Computed values

| Formula | Space group | Case | Method | Remark | Result |
|---|---|---|---|---|---|
| rhombohedral ordered BeHgSe1.5Te0.5 | R3m | - | PET-MAD-S 1.6 (machine-learned potential) | - | E_f -0.41 eV atom⁻¹ |
| BaHBrCl | Pm | -0.5% biaxial strain in the (001) plane | r2SCAN | doubtful: the cell may not be fully relaxed | strain perpendicular to the (001) plane 0.602 % |
| ZnSnS2 | C2/m | - | PBEsol | without LO-TO splitting | highest phonon wavenumber at q = 0 (without LO–TO splitting) 261 cm-1 |
| Zn6HgSe3Te4 | R3m | - | MACE-MPA-0 (machine-learned potential) | - | C44 16.65 GPa; Voigt-Reuss-Hill Poisson ratio ν_VRH 0.317; isotropic aggregate V_P 3.563 km/s; transverse sound velocity v_t of the polycrystalline aggregate 1.843 km/s; Debye temperature (elastic) 201.9 K |
| Cd5Ag | P4/mmm | - | PBEsol | - | ρλ figure of merit for c-axis transport 8.248 10⁻¹⁶ Ω m² |
| cubic Mg6ZrO8 | Fm-3m | - | PBEsol+U+D3(BJ)-ATM | - | G_H 98.25 GPa; VRH Young's modulus 237.9 GPa; C11 236.1 GPa; C12 87.70 GPa; C44 118.6 GPa |
| monoclinic ordered In0.5Al0.5GaO3 | Cm | - | HSE06 | - | E_f -2.13 eV atom⁻¹ |
| triclinic Sc3CuO6 | P-1 | lattice parameters set to Gd3CuO6 values | PBEsol+SOC | - | calculated energy gap 0.55 eV |